Relaxed structures from a DFT study of the ligand transfer F* + Ga(NMe2)3 → NMe2* + GaF(NMe2)2, which hands NMe2 to a top Li atom (originally bonded to 5 F) on LiF(100)

They can include metastable forms and reference structures, such as a clean host or a free molecule. Learned potentials proposed many of the starting structures, and made any amorphous part.

A slab (C6F75GaH18Li75N3), relaxed in r2SCAN+rVV10 with the first 60 atoms held:
178
Lattice="11.5842 0 0 -5.4514 10.2214 0 0 0 27.5" pbc="T T F"
F 0 0 6
F 2.726 0.682 6
F 5.452 1.363 6
F 8.177 2.044 6
F -0.681 2.726 6
F 2.045 3.407 6
F 4.77 4.088 6
F 7.496 4.77 6
F -1.363 5.451 6
F 1.363 6.133 6
F 4.089 6.814 6
F 6.814 7.496 6
F -2.044 8.177 6
F 0.682 8.859 6
F 3.407 9.54 6
Li 7.155 0.34 6.057
Li 9.881 1.022 6.057
Li 1.022 1.703 6.057
Li 3.748 2.385 6.057
Li 6.473 3.066 6.057
Li 9.199 3.748 6.058
Li 0.341 4.429 6.057
Li 3.066 5.111 6.057
Li 5.792 5.792 6.057
Li -3.066 6.473 6.057
Li -0.341 7.155 6.058
Li 2.385 7.836 6.057
Li 5.111 8.518 6.057
Li -3.748 9.199 6.057
Li -1.022 9.881 6.058
Li 0 0 7.998
F 7.155 0.341 8.009
Li 2.725 0.681 7.998
F 9.881 1.022 8.008
Li 5.451 1.363 7.999
F 1.023 1.704 8.008
Li 8.177 2.044 7.998
F 3.748 2.385 8.009
Li -0.682 2.725 7.998
F 6.474 3.067 8.008
Li 2.044 3.407 7.998
F 9.2 3.748 8.008
Li 4.77 4.088 7.998
F 0.341 4.429 8.008
Li 7.495 4.77 7.998
F 3.067 5.111 8.009
Li -1.363 5.451 7.998
F 5.793 5.792 8.008
Li 1.363 6.133 7.998
F -3.066 6.474 8.008
Li 4.088 6.814 7.998
F -0.34 7.155 8.008
Li 6.814 7.495 7.998
F 2.385 7.837 8.009
Li -2.045 8.177 7.998
F 5.111 8.518 8.008
Li 0.681 8.858 7.998
F -3.747 9.199 8.008
Li 3.407 9.54 7.998
F -1.022 9.881 8.008
F 0.003 0.001 9.988
Li 7.155 0.341 9.991
F 2.728 0.682 9.991
Li 9.879 1.023 9.992
F 5.454 1.368 9.997
Li 1.027 1.703 9.991
F 8.175 2.052 9.995
Li 3.753 2.391 10
F -0.684 2.73 9.995
Li 6.465 3.062 9.998
F 2.046 3.407 9.993
Li 9.201 3.746 9.99
F 4.777 4.091 10.001
Li 0.343 4.431 9.993
F 7.493 4.771 9.989
Li 3.073 5.105 10
F -1.369 5.45 9.996
Li 5.783 5.793 9.997
F 1.363 6.131 9.991
Li -3.067 6.477 9.993
F 4.093 6.811 9.996
Li -0.341 7.155 9.992
F 6.816 7.488 9.999
Li 2.384 7.836 9.991
F -2.049 8.169 9.996
Li 5.115 8.518 9.993
F 0.678 8.859 9.986
Li -3.748 9.197 9.995
F 3.408 9.542 9.986
Li -1.023 9.882 9.995
Li 7.465 4.768 11.913
Li 0.006 0 11.977
F 7.156 0.338 11.966
Li 2.731 0.68 11.985
F 9.888 1.027 11.965
Li 5.459 1.373 11.996
F 1.026 1.706 11.975
Li 8.16 2.052 11.998
F 3.751 2.386 11.982
Li -0.675 2.723 11.979
F 6.488 3.088 12.017
Li 2.053 3.408 11.986
F 9.174 3.767 11.996
F 0.341 4.425 11.973
F 3.067 5.108 11.98
Li -1.367 5.457 11.991
F 5.811 5.78 12.021
Li 1.364 6.134 11.982
F -3.081 6.443 12.016
Li 4.095 6.811 11.987
F -0.344 7.155 11.972
Li 6.813 7.477 12.009
F 2.376 7.841 11.96
Li -2.049 8.172 11.99
F 5.111 8.525 11.964
Li 0.676 8.859 11.976
F -3.742 9.2 11.971
Li 3.407 9.542 11.973
F -1.026 9.872 11.967
Li 4.803 4.094 12.05
Li 7.163 0.322 13.909
Li 9.882 1.013 13.912
Li 1.025 1.703 13.929
F 8.208 2.036 13.941
Li 3.741 2.373 13.923
Li 9.244 3.715 13.91
Li 0.351 4.436 13.924
Li 3.054 5.115 13.925
F 4.044 6.86 13.934
Li -0.329 7.152 13.927
F 6.832 7.516 13.946
Li 2.377 7.845 13.908
Li 5.109 8.54 13.903
Li -3.751 9.209 13.92
Li -1.023 9.868 13.92
F -0.003 0.006 13.98
F 2.719 0.68 13.986
F 5.436 1.304 13.952
F -0.676 2.727 13.989
F 2.044 3.407 13.996
F 4.759 4.085 14.016
F -1.355 5.453 13.952
F 1.36 6.13 13.986
Li -3.022 6.524 14.013
F -2.033 8.185 13.994
F 0.689 8.848 13.981
F 3.407 9.549 13.979
Li 6.438 2.914 14.192
Li 5.674 5.907 14.153
F 7.553 4.775 14.451
H -1.668 4.088 16.035
N 6.527 2.878 16.35
H 4.421 2.964 16.348
H 5.401 8.113 16.261
Ga 7.002 4.708 16.409
H 3.93 4.817 16.355
N 5.66 6.022 16.358
H 3.634 6.553 16.434
H 8.546 2.274 16.499
H 7.071 7.58 16.538
H 7.371 0.961 16.579
H 5.106 1.362 16.616
C 5.232 2.429 16.841
C 4.295 5.749 16.782
C 6.028 7.367 16.774
C 7.564 2 16.883
C -1.727 4.604 16.992
H -0.884 5.312 17.02
N 8.601 5.301 17.154
H -1.545 3.857 17.784
H 5.104 2.547 17.929
H 4.183 5.689 17.876
H 5.877 7.533 17.852
H 7.613 2.006 17.983
C -3.042 5.913 18.468
H 7.579 6.395 18.637
H -2.263 6.682 18.577
H 8.698 5.184 19.282

A slab (C6F75GaH18Li75N3), relaxed in r2SCAN+rVV10 with the first 60 atoms held:
178
Lattice="11.5842 0 0 -5.4514 10.2214 0 0 0 27.5" pbc="T T F"
F 0 0 6
F 2.726 0.682 6
F 5.452 1.363 6
F 8.177 2.044 6
F -0.681 2.726 6
F 2.045 3.407 6
F 4.77 4.088 6
F 7.496 4.77 6
F -1.363 5.451 6
F 1.363 6.133 6
F 4.089 6.814 6
F 6.814 7.496 6
F -2.044 8.177 6
F 0.682 8.859 6
F 3.407 9.54 6
Li 7.155 0.34 6.057
Li 9.881 1.022 6.057
Li 1.022 1.703 6.057
Li 3.748 2.385 6.057
Li 6.473 3.066 6.057
Li 9.199 3.748 6.058
Li 0.341 4.429 6.057
Li 3.066 5.111 6.057
Li 5.792 5.792 6.057
Li -3.066 6.473 6.057
Li -0.341 7.155 6.058
Li 2.385 7.836 6.057
Li 5.111 8.518 6.057
Li -3.748 9.199 6.057
Li -1.022 9.881 6.058
Li 0 0 7.998
F 7.155 0.341 8.009
Li 2.725 0.681 7.998
F 9.881 1.022 8.008
Li 5.451 1.363 7.999
F 1.023 1.704 8.008
Li 8.177 2.044 7.998
F 3.748 2.385 8.009
Li -0.682 2.725 7.998
F 6.474 3.067 8.008
Li 2.044 3.407 7.998
F 9.2 3.748 8.008
Li 4.77 4.088 7.998
F 0.341 4.429 8.008
Li 7.495 4.77 7.998
F 3.067 5.111 8.009
Li -1.363 5.451 7.998
F 5.793 5.792 8.008
Li 1.363 6.133 7.998
F -3.066 6.474 8.008
Li 4.088 6.814 7.998
F -0.34 7.155 8.008
Li 6.814 7.495 7.998
F 2.385 7.837 8.009
Li -2.045 8.177 7.998
F 5.111 8.518 8.008
Li 0.681 8.858 7.998
F -3.747 9.199 8.008
Li 3.407 9.54 7.998
F -1.022 9.881 8.008
Li 7.156 0.343 9.994
F 2.721 0.674 9.992
Li 9.879 1.024 9.993
F 5.452 1.365 9.99
Li 1.019 1.703 9.991
F 8.177 2.046 9.993
Li 3.749 2.385 9.99
F -0.684 2.725 9.992
Li 6.479 3.073 9.999
F 2.045 3.405 9.986
Li 9.193 3.752 10
F 4.774 4.093 9.997
Li 0.339 4.43 9.991
F 7.494 4.777 10.002
Li 3.068 5.115 9.993
F -1.367 5.454 9.997
Li 5.793 5.785 9.998
F 1.364 6.135 9.987
Li -3.063 6.467 9.999
F 4.097 6.816 9.998
Li -0.34 7.156 9.991
F 6.814 7.493 9.989
Li 2.389 7.836 9.995
F -2.049 8.174 9.996
Li 5.108 8.518 9.996
F 0.683 8.861 9.989
Li -3.747 9.198 9.99
F 3.413 9.538 9.997
Li -1.021 9.879 9.992
F 6.132 10.216 9.995
Li 6.815 7.467 11.923
F 7.156 0.343 11.978
Li 2.727 0.683 11.972
F 9.874 1.022 11.975
Li 5.451 1.366 11.981
F 1.023 1.7 11.969
Li 8.173 2.05 11.987
F 3.74 2.374 11.962
Li -0.682 2.728 11.98
F 6.475 3.067 11.98
Li 2.044 3.406 11.974
F 9.199 3.75 11.981
Li 4.773 4.095 11.985
F 0.347 4.425 11.965
Li 7.494 4.802 12.046
F 3.062 5.111 11.964
Li -1.373 5.459 11.995
F 5.806 5.811 12.022
Li 1.366 6.134 11.975
F -3.085 6.488 12.016
Li 4.11 6.818 12.011
F -0.333 7.157 11.966
F 2.386 7.845 11.97
Li -2.048 8.159 11.995
F 5.139 8.506 12.011
Li 0.684 8.863 11.978
F -3.765 9.173 11.995
Li 3.413 9.537 11.995
F -1.022 9.886 11.967
Li 6.122 10.215 11.991
F -0.003 0.008 13.945
Li 7.155 0.342 13.934
Li 9.876 1.034 13.926
Li 1.009 1.715 13.918
Li 3.735 2.377 13.908
Li 6.468 3.051 13.926
Li 9.208 3.745 13.921
F 4.724 4.041 13.933
Li 0.35 4.427 13.915
Li 3.046 5.113 13.903
F 4.074 6.835 13.947
Li -0.318 7.162 13.909
Li 2.382 7.835 13.917
F -2.029 8.211 13.94
Li -3.712 9.246 13.902
Li -1.005 9.881 13.913
F 2.722 0.686 13.987
F 5.449 1.355 13.987
F 8.175 2.047 13.998
F -0.684 2.721 13.987
F 2.031 3.404 13.98
F 7.503 4.76 14.016
F -1.306 5.438 13.959
F 1.371 6.137 13.981
Li 5.063 8.567 14.039
F 0.687 8.858 13.984
F 3.399 9.553 14.002
Li 5.687 5.669 14.136
Li -2.916 6.447 14.193
F 6.811 7.546 14.427
H -4.125 9.925 16.023
H 3.498 5.283 16.24
H 6.826 3.938 16.331
N 5.573 5.633 16.348
H 5.099 3.593 16.416
H 8.653 4.468 16.38
N -2.895 6.576 16.362
Ga 6.848 7.01 16.401
H 3.956 6.978 16.501
H -2.33 8.609 16.491
H -1.349 5.193 16.648
H -0.995 7.46 16.579
C 5.886 4.274 16.764
C 4.212 5.949 16.751
C -2.419 5.296 16.869
C -2.038 7.636 16.883
H 0.072 0.492 16.967
C -4.679 9.865 16.96
N 6.191 8.613 17.087
H 4.042 5.8 17.83
H -3.962 10.035 17.782
H 5.954 4.158 17.857
H -2.54 5.175 17.957
H -2.042 7.695 17.983
C 5.513 8.571 18.37
H 4.732 9.343 18.424
H 5.034 7.607 18.536
H 6.198 8.752 19.215

A slab (C2F74H6Li75N), relaxed in r2SCAN+rVV10 with the first 60 atoms held:
158
Lattice="11.5842 0 0 -5.4514 10.2214 0 0 0 27.5" pbc="T T F"
F 0 0 6
F 2.726 0.682 6
F 5.452 1.363 6
F 8.177 2.044 6
F -0.681 2.726 6
F 2.045 3.407 6
F 4.77 4.088 6
F 7.496 4.77 6
F -1.363 5.451 6
F 1.363 6.133 6
F 4.089 6.814 6
F 6.814 7.496 6
F -2.044 8.177 6
F 0.682 8.859 6
F 3.407 9.54 6
Li 7.155 0.34 6.057
Li 9.881 1.022 6.057
Li 1.022 1.703 6.057
Li 3.748 2.385 6.057
Li 6.473 3.066 6.057
Li 9.199 3.748 6.058
Li 0.341 4.429 6.057
Li 3.066 5.111 6.057
Li 5.792 5.792 6.057
Li -3.066 6.473 6.057
Li -0.341 7.155 6.058
Li 2.385 7.836 6.057
Li 5.111 8.518 6.057
Li -3.748 9.199 6.057
Li -1.022 9.881 6.058
Li 0 0 7.998
F 7.155 0.341 8.009
Li 2.725 0.681 7.998
F 9.881 1.022 8.008
Li 5.451 1.363 7.999
F 1.023 1.704 8.008
Li 8.177 2.044 7.998
F 3.748 2.385 8.009
Li -0.682 2.725 7.998
F 6.474 3.067 8.008
Li 2.044 3.407 7.998
F 9.2 3.748 8.008
Li 4.77 4.088 7.998
F 0.341 4.429 8.008
Li 7.495 4.77 7.998
F 3.067 5.111 8.009
Li -1.363 5.451 7.998
F 5.793 5.792 8.008
Li 1.363 6.133 7.998
F -3.066 6.474 8.008
Li 4.088 6.814 7.998
F -0.34 7.155 8.008
Li 6.814 7.495 7.998
F 2.385 7.837 8.009
Li -2.045 8.177 7.998
F 5.111 8.518 8.008
Li 0.681 8.858 7.998
F -3.747 9.199 8.008
Li 3.407 9.54 7.998
F -1.022 9.881 8.008
Li 7.154 0.34 9.999
F 2.727 0.681 9.991
Li 9.876 1.024 9.997
F 5.453 1.363 9.993
Li 1.022 1.703 9.992
F 8.176 2.045 9.993
Li 3.753 2.383 9.997
F -0.682 2.726 9.991
Li 6.475 3.066 9.999
F 2.048 3.413 9.995
Li 9.195 3.751 10.001
F 4.77 4.096 9.997
Li 0.337 4.433 9.997
F 7.488 4.775 10.002
Li 3.06 5.099 9.981
F -1.363 5.453 9.994
Li 5.805 5.785 9.988
F 1.37 6.136 9.997
Li -3.066 6.473 9.999
F 4.089 6.814 9.962
Li -0.341 7.156 9.999
F 6.808 7.493 9.996
Li 2.373 7.843 9.988
F -2.043 8.176 9.993
Li 5.118 8.53 9.981
F 0.69 8.854 10.001
Li -3.743 9.196 9.997
F 3.408 9.532 9.997
Li -1.017 9.878 10.002
F 6.13 10.215 9.995
Li 4.088 6.815 11.829
Li 0.005 0.008 11.981
F 7.152 0.336 11.978
Li 2.73 0.679 11.989
F 9.882 1.021 11.969
Li 5.452 1.36 11.994
F 1.022 1.704 11.965
Li 8.177 2.047 11.993
F 3.747 2.386 11.97
Li -0.685 2.728 11.988
F 6.476 3.072 11.978
Li 2.039 3.399 11.98
F 9.194 3.751 11.981
Li 4.786 4.097 12.008
F 0.342 4.429 11.97
Li 7.474 4.783 12.025
F 3.087 5.145 11.996
Li -1.365 5.451 11.993
F 5.748 5.819 12.018
Li 1.364 6.15 12.009
F -3.069 6.469 11.978
F -0.337 7.16 11.978
Li 6.814 7.479 12.008
F 2.429 7.81 12.018
Li -2.041 8.178 11.994
F 5.09 8.483 11.997
Li 0.704 8.845 12.025
F -3.749 9.2 11.97
Li 3.392 9.531 12.009
F -1.017 9.878 11.981
Li 7.16 0.339 13.936
Li 9.876 1.03 13.926
Li 1.022 1.703 13.922
Li 3.753 2.377 13.926
Li 6.469 3.069 13.936
Li 9.194 3.751 13.941
Li 0.331 4.43 13.926
Li 3.04 5.066 13.905
Li -3.07 6.477 13.936
Li -0.336 7.151 13.936
Li 5.136 8.558 13.907
Li -3.739 9.198 13.926
Li -1.017 9.878 13.942
F 0.007 0.011 13.961
F 2.728 0.68 13.981
F 5.453 1.36 13.984
F 8.175 2.048 13.985
F -0.684 2.727 13.981
F 2.037 3.395 13.962
F 4.763 4.075 13.957
F 7.491 4.773 14.022
F -1.366 5.451 13.986
F 1.354 6.12 13.957
F 6.825 7.508 13.956
F -2.041 8.177 13.985
F 0.686 8.856 14.022
F 3.413 9.556 13.957
Li 5.771 5.806 14.165
Li 2.407 7.824 14.172
N 4.086 6.822 15.206
H 2.984 4.997 15.701
H 5.174 8.655 15.701
C 3.517 5.845 16.14
C 4.68 7.783 16.14
H 4.288 5.387 16.79
H 2.786 6.306 16.831
H 5.449 7.32 16.788
H 3.93 8.209 16.832

A slab (C6F75GaH18Li75N3), relaxed in r2SCAN+rVV10 with the first 60 atoms held:
178
Lattice="11.5842 0 0 -5.4514 10.2214 0 0 0 27.5" pbc="T T F"
F 0 0 6
F 2.726 0.682 6
F 5.452 1.363 6
F 8.177 2.044 6
F -0.681 2.726 6
F 2.045 3.407 6
F 4.77 4.088 6
F 7.496 4.77 6
F -1.363 5.451 6
F 1.363 6.133 6
F 4.089 6.814 6
F 6.814 7.496 6
F -2.044 8.177 6
F 0.682 8.859 6
F 3.407 9.54 6
Li 7.155 0.34 6.057
Li 9.881 1.022 6.057
Li 1.022 1.703 6.057
Li 3.748 2.385 6.057
Li 6.473 3.066 6.057
Li 9.199 3.748 6.058
Li 0.341 4.429 6.057
Li 3.066 5.111 6.057
Li 5.792 5.792 6.057
Li -3.066 6.473 6.057
Li -0.341 7.155 6.058
Li 2.385 7.836 6.057
Li 5.111 8.518 6.057
Li -3.748 9.199 6.057
Li -1.022 9.881 6.058
Li 0 0 7.998
F 7.155 0.341 8.009
Li 2.725 0.681 7.998
F 9.881 1.022 8.008
Li 5.451 1.363 7.999
F 1.023 1.704 8.008
Li 8.177 2.044 7.998
F 3.748 2.385 8.009
Li -0.682 2.725 7.998
F 6.474 3.067 8.008
Li 2.044 3.407 7.998
F 9.2 3.748 8.008
Li 4.77 4.088 7.998
F 0.341 4.429 8.008
Li 7.495 4.77 7.998
F 3.067 5.111 8.009
Li -1.363 5.451 7.998
F 5.793 5.792 8.008
Li 1.363 6.133 7.998
F -3.066 6.474 8.008
Li 4.088 6.814 7.998
F -0.34 7.155 8.008
Li 6.814 7.495 7.998
F 2.385 7.837 8.009
Li -2.045 8.177 7.998
F 5.111 8.518 8.008
Li 0.681 8.858 7.998
F -3.747 9.199 8.008
Li 3.407 9.54 7.998
F -1.022 9.881 8.008
Li 7.154 0.34 9.991
F 2.721 0.673 9.996
Li 9.884 1.022 9.993
F 5.448 1.363 9.986
Li 1.022 1.701 9.995
F 8.178 2.046 9.986
Li 3.747 2.386 9.995
F -0.678 2.727 9.988
Li 6.473 3.067 9.992
F 2.047 3.408 9.992
Li 9.198 3.748 9.992
F 4.773 4.094 9.997
Li 0.346 4.429 9.991
F 7.494 4.777 9.995
Li 3.071 5.117 10.001
F -1.366 5.456 9.995
Li 5.784 5.788 9.998
F 1.365 6.132 9.992
Li -3.065 6.472 9.99
F 4.096 6.816 10.001
Li -0.338 7.156 9.993
F 6.812 7.497 9.988
Li 2.392 7.831 10
F -2.05 8.176 9.996
Li 5.102 8.518 9.997
F 0.681 8.856 9.991
Li -3.748 9.203 9.993
F 3.412 9.537 9.996
Li -1.022 9.881 9.992
F 6.135 10.213 9.999
Li 6.784 7.494 11.914
F 7.146 0.346 11.96
Li 2.721 0.676 11.991
F 9.881 1.029 11.964
Li 5.446 1.364 11.977
F 1.028 1.705 11.971
Li 8.177 2.046 11.973
F 3.744 2.376 11.968
Li -0.676 2.726 11.977
F 6.475 3.063 11.966
Li 2.05 3.406 11.984
F 9.207 3.752 11.965
Li 4.777 4.099 11.996
F 0.344 4.431 11.975
Li 7.478 4.778 11.997
F 3.069 5.111 11.982
Li -1.356 5.449 11.979
F 5.806 5.813 12.017
Li 1.372 6.134 11.987
F -3.092 6.492 11.996
F -0.34 7.151 11.974
F 2.385 7.834 11.98
Li -2.048 8.183 11.992
F 5.129 8.506 12.02
Li 0.683 8.86 11.981
F -3.762 9.169 12.016
Li 3.414 9.536 11.987
F -1.025 9.881 11.972
Li 6.132 10.202 12.009
Li 4.121 6.82 12.051
F 0.018 0.02 13.947
Li 7.147 0.349 13.907
Li 9.88 1.045 13.903
Li 1.018 1.714 13.92
Li 3.747 2.373 13.92
Li 6.482 3.048 13.91
Li 9.201 3.739 13.912
Li 0.344 4.429 13.929
F 7.527 4.761 13.941
Li 3.06 5.098 13.923
Li -3.022 6.441 13.909
Li -0.331 7.162 13.924
Li 2.373 7.841 13.926
F 3.363 9.585 13.935
Li -1.011 9.878 13.927
F 2.737 0.69 13.995
F 5.459 1.352 13.98
F 8.177 2.053 13.979
F -0.684 2.732 13.98
F 2.038 3.406 13.988
F 4.755 4.031 13.954
F -1.357 5.453 13.99
F 1.362 6.133 13.996
F 4.078 6.81 14.016
F -2.036 8.179 13.951
F 0.678 8.856 13.986
Li -3.701 9.25 14.014
Li 5.758 5.64 14.193
Li 4.992 8.632 14.154
F 6.871 7.5 14.449
H -2.348 6.813 16.033
H 10.165 0.615 16.259
N 5.853 5.605 16.352
H 3.747 5.685 16.352
Ga 6.324 7.437 16.409
H 3.252 7.537 16.353
N 4.979 8.747 16.357
H 2.951 9.273 16.434
H 0.251 0.088 16.538
H 7.874 5.007 16.499
H 6.702 3.69 16.58
H 4.436 4.086 16.622
C 4.559 5.154 16.846
C 3.614 8.47 16.781
C 5.342 10.093 16.773
C 6.893 4.73 16.883
C -2.403 7.34 16.986
H -1.562 8.049 17.002
N -3.66 8.035 17.147
H -2.217 6.601 17.784
H 10.64 0.038 17.851
H 4.433 5.273 17.933
H 3.501 8.409 17.875
H 6.943 4.736 17.984
C -3.714 8.658 18.456
H -4.678 9.137 18.627
H -2.938 9.431 18.554
H -3.55 7.937 19.275

A slab (C2F74H6Li75N), relaxed in r2SCAN+rVV10 with the first 60 atoms held:
158
Lattice="11.5842 0 0 -5.4514 10.2214 0 0 0 27.5" pbc="T T F"
F 0 0 6
F 2.726 0.682 6
F 5.452 1.363 6
F 8.177 2.044 6
F -0.681 2.726 6
F 2.045 3.407 6
F 4.77 4.088 6
F 7.496 4.77 6
F -1.363 5.451 6
F 1.363 6.133 6
F 4.089 6.814 6
F 6.814 7.496 6
F -2.044 8.177 6
F 0.682 8.859 6
F 3.407 9.54 6
Li 7.155 0.34 6.057
Li 9.881 1.022 6.057
Li 1.022 1.703 6.057
Li 3.748 2.385 6.057
Li 6.473 3.066 6.057
Li 9.199 3.748 6.058
Li 0.341 4.429 6.057
Li 3.066 5.111 6.057
Li 5.792 5.792 6.057
Li -3.066 6.473 6.057
Li -0.341 7.155 6.058
Li 2.385 7.836 6.057
Li 5.111 8.518 6.057
Li -3.748 9.199 6.057
Li -1.022 9.881 6.058
Li 0 0 7.998
F 7.155 0.341 8.009
Li 2.725 0.681 7.998
F 9.881 1.022 8.008
Li 5.451 1.363 7.999
F 1.023 1.704 8.008
Li 8.177 2.044 7.998
F 3.748 2.385 8.009
Li -0.682 2.725 7.998
F 6.474 3.067 8.008
Li 2.044 3.407 7.998
F 9.2 3.748 8.008
Li 4.77 4.088 7.998
F 0.341 4.429 8.008
Li 7.495 4.77 7.998
F 3.067 5.111 8.009
Li -1.363 5.451 7.998
F 5.793 5.792 8.008
Li 1.363 6.133 7.998
F -3.066 6.474 8.008
Li 4.088 6.814 7.998
F -0.34 7.155 8.008
Li 6.814 7.495 7.998
F 2.385 7.837 8.009
Li -2.045 8.177 7.998
F 5.111 8.518 8.008
Li 0.681 8.858 7.998
F -3.747 9.199 8.008
Li 3.407 9.54 7.998
F -1.022 9.881 8.008
F 1.352 6.138 9.948
Li 7.148 0.347 9.996
F 2.726 0.679 9.998
Li 9.882 1.02 9.985
F 5.449 1.36 10.003
Li 1.032 1.708 10.003
F 8.178 2.045 9.997
Li 3.745 2.399 10.01
F -0.68 2.731 9.995
Li 6.463 3.077 10.01
F 2.037 3.406 9.988
Li 9.194 3.753 10
F 4.776 4.086 9.993
Li 0.347 4.409 9.975
F 7.504 4.774 10.004
Li 3.096 5.096 9.982
F -1.35 5.453 10.001
Li 5.783 5.79 10.019
Li -3.072 6.468 10.003
F 4.087 6.82 9.989
Li -0.35 7.161 9.974
F 6.818 7.493 10.004
Li 2.406 7.843 9.978
F -2.039 8.175 9.998
Li 5.109 8.498 10.008
F 0.679 8.855 9.994
Li -3.76 9.201 9.993
F 3.402 9.539 9.995
Li -1.023 9.892 9.994
F 6.127 10.219 9.995
Li 1.416 6.111 11.792
F 3.032 5.127 11.91
F 7.149 0.323 11.99
Li 2.711 0.696 11.989
F 9.875 1.022 11.963
Li 5.443 1.382 12.004
F 1.008 1.707 11.985
Li 8.17 2.052 11.987
F 3.732 2.382 11.992
Li -0.688 2.694 11.961
F 6.487 3.061 11.988
F 9.231 3.756 11.99
F 0.369 4.457 12.018
Li 7.48 4.777 12.013
Li -1.337 5.448 11.992
F 5.797 5.794 12.006
F -3.027 6.479 11.996
F -0.299 7.136 12.006
Li 6.785 7.475 12.011
F 2.35 7.822 11.99
Li -2.083 8.202 11.957
F 5.09 8.512 12.002
Li 0.681 8.856 11.974
F -3.755 9.206 11.97
Li 3.427 9.556 11.961
F -1.019 9.863 11.992
Li 6.126 10.208 11.993
Li 2.083 3.459 12.064
Li 4.739 4.142 12.069
Li 4.075 6.743 12.086
Li 7.157 0.399 13.942
Li 9.877 1.014 13.933
Li 1.021 1.659 13.947
Li 3.697 2.423 13.949
Li 9.176 3.703 13.948
Li 0.264 4.196 13.924
Li -3.062 6.497 13.944
Li -0.526 7.284 13.897
Li 2.486 8.063 13.891
Li -3.774 9.208 13.941
Li -1.063 9.931 13.941
F 2.714 0.681 13.985
F 5.458 1.302 13.995
F 8.16 2.051 13.983
F -0.741 2.677 13.985
Li 6.47 3.063 13.97
F 4.806 3.984 13.972
F 7.618 4.782 13.977
F -1.161 5.503 14.036
F 3.894 6.896 14.011
F 6.845 7.517 13.963
F -2.078 8.212 13.986
Li 5.135 8.491 13.988
F 0.71 8.713 14.028
F 3.409 9.618 13.985
F 6.128 10.214 13.987
F 1.943 3.371 14.05
Li 6.055 5.804 14.301
Li 3.931 5.275 14.974
N 5.346 5.693 16.175
H 5.997 3.71 16.416
H 4.879 7.73 16.372
C 6.094 4.695 16.894
C 5.47 6.947 16.867
H 6.517 7.324 16.926
H 7.185 4.914 16.958
H 5.765 4.562 17.944
H 5.117 6.913 17.917
